tetragonal BiOCl [P4/nmm], (001) surface by r2SCAN+rVV10 -> ionisation potential from a semi-local functional 7.78 eV, E_vac − E_CBM (semilocal DFT) 4.80 eV